Simulation summary

CCSD(T)//ωB97X-D3(BJ) gives the homogeneous gas-phase silylation step SnCl2 + Si2H6 → Sn(SiH3)Cl + SiH3Cl (remark: not checked against measurements) a 298 K reaction enthalpy of 45.2 kJ/mol.
PBE0-D3(BJ) gives the gas-phase reaction cyclo[C(CH(CH3)2)CH2CH2CH(CH3)CH2CH] → cyclo[C(CHCH3)CH2CH2CH(CH3)CH2CH] + CH3 a ΔH_298K of reaction of 296.6 kJ/mol and a ΔS_reaction (T = 298 K, P = 1 bar) of 179 J/(mol K).